First-principles data

Within r2SCAN with semicore states, an In atom (bonded to 6 O at 2.03 to 2.43 Å) in amorphous In-Ga oxide (In:Ga = 1:5) (defect-free, quenched sample 8) (remark: such values missed their lab check, which had only other elements; a learned potential made the glass) is found to have a C_Q(¹¹⁵In) of -335 MHz.

cleavage of hydrogen from surface-bound CH2C, with CHC and H both staying adsorbed, on NiAl(100) terminated by aluminum was studied in RPBE//rev-vdW-DF2 (remark: not checked against measurements), where its ΔE of reaction with adsorbates at infinite separation equals 0.05 eV.

Al on Hf's site at the coherent twin boundary through the cations on (111) in HfN in Fm-3m was studied in r2SCAN, where its aluminum Bader net charge at the nearest site to the fault plane equals 2.36 e, its d_min(Al–X) at the site nearest the fault plane, X = any neighboring atom equals 2.242 Å, its Bader charge of Al far from the fault equals 2.52 e, its shortest interatomic distance to Al at a site far from the fault equals 2.112 Å and its defect relaxation volume away from the fault, in the bulk-like region equals -5.2 Å3.

The reaction O-H* + InMe3 → O-InMe2* + CH4 (first ligand exchange) on α-quartz SiO2(0001) with 9.7 geminal silanols per nm² (1.44 nm² cell) was studied in r2SCAN+rVV10, where its transition-state Bader charge of the reacting H atom equals 0.54 e, its transition-state Bader charge of the reacting In atom equals 1.35 e and its transition-state Bader charge of the reacting C atom equals -0.46 e.

The band of the bend of OH bonded to two Al (mixed with the bend of OH bonded to two Al and Hf; the 3rd highest in wavenumber of 3 such; one mode per cell) at the reacting site before the step O-H* + (O)2HfCl2* → (O)3HfCl* + HCl (earlier: HfCl4 binds at O-H and loses Cl as HCl, then the grafted group loses Cl as HCl to another O-H) on OH-terminated α-Al2O3(0001) with 15.3 bridging OH nm⁻² (1.4 nm² cell) was studied in r2SCAN+rVV10 (remark: not checked against measurements), where its IR intensity per cell from the dynamic dipole normal to the surface equals 1.8 km/mol.

An Al atom (bonded to 1 F at 1.73 Å and 3 O at 1.77 to 1.80 Å; bonded to the added F; 1.3 Å into the amorphous Al2O3 from the interface) at an O vacancy with added H and F (charge +2; 1.5 Å into the amorphous Al2O3 from the interface) in a stack of non-crystalline Al2O3 layer over a non-crystalline In3GaZn2O8 underlayer was studied in PBEsol ΔSCF on HSE06 geometries (remark: atoms' shifts narrowly missed their lab check; one small model of the interface; includes a wider rearrangement of the stack; the frozen core made Al's shifts 12% off in test molecules), where its aluminum 2p binding energy minus its average over the interior of the amorphous Al2O3 lacking the defect equals 1.10 eV, its Al 2p initial-state shift with respect to the average binding energy in the interior of the amorphous Al2O3 without the defect equals 1.02 eV and its Al 2p CLS, screening part (ref. mean line inside defect-free a-Al2O3) equals 0.08 eV.

Within HSE06, the copper-sodium pair (Cu_Zn–Na_Zn) in wurtzite zinc oxide in P63mc, No. 186 (charge 0, spin 1, about Cs symmetry, nucleus: Cu with 4 O at 1.84 to 1.93 Å, part of the defect and with the most spin) (remark: not checked against measurements) is found to have a CQ(⁶³Cu) of 52.9 MHz and a quadrupole asymmetry parameter of 0.87.

Within r2SCAN, a vanadium atom occupying a zinc lattice site in sphalerite (zinc sulfide) (in its lowest form at each charge) (remark: not checked against measurements) is found to have an Ω_rel at q = 0 of 4.6 Å3, a strain derivative of the formation energy in charge state 0 under tensile biaxial strain in the (001) plane of -18 meV/%, a strain derivative of the defect formation energy for uniaxial stress along [110] (tensile strain positive), charge state 0, minimum over defect orientations of -18 meV/% and a strain derivative of the defect formation energy for uniaxial stress along [110] (tensile strain positive), charge state 0, maximum over defect orientations of 0 meV/%.